First-principles data

When thermal ALD of CoSi2 on Si-terminated CoSi2(111) from Co(CH2CHCH2)(CO)3, then Si2H6 (doses: 10 Pa for 2 s then 100 Pa for 10 s, with 5 s purges) is calculated with a mean-field microkinetic model on RPBE//rev-vdW-DF2 (worse than guessing on published processes) (remark: this model missed its lab check; growth from the precursor alone may be false; the model has no sink for the precursor's carbon, so any that stays limits growth; no growth of CoSi2; that may be false, as this functional puts deposition too far uphill), the net Co growth per cycle (400 °C) is 0.00 atoms/nm² and the net Si growth per cycle (400 °C) is 0.00 atoms/nm².